Computed values

Within HSE06 (partly with r2SCAN force constants) + T-matrix and Boltzmann transport, Ru substituting for Si (Ru$_\text{Si}$) in 3C-carborundum in No. 216 (charge q = 0, n$_{def}$ = 1×10²⁰ cm⁻³) (remark: the same calculation in r2SCAN missed its lab check; may not be converged in the phonon mesh; from a small supercell, whose images affect the defect strongly) is found to have a lattice thermal conductivity reduction at 300 K of 58 % and a Δ(1/κ) at 300 K of 2.6 m K/kW.